| compound | symmetry | system | functional | remark | equilibrium activation energy for diffusion by the Sc vacancy mechanism, relative to its most stable site (Sc-rich limit) [eV] | equilibrium activation energy Q for diffusion via Al vacancies in the Sc-rich limit, measured from its lowest-energy site [eV] | equilibrium activation energy Q for diffusion via Sc vacancies in the Al-rich limit, measured from its lowest-energy site [eV] | equilibrium activation energy for diffusion by the Al vacancy mechanism, relative to its most stable site (Al-rich limit) [eV] |
|---|---|---|---|---|---|---|---|---|
| AlSc | #221 | Na in solid solution, element-rich limits at μi = μi(pure element) or where a vacancy formation energy reaches zero, other compounds neglected | PBEsol on r2SCAN geometries | the same calculation in r2SCAN missed its lab check; this route is in doubt | 3.62 | 3.32 | 2.08 | 5.51 |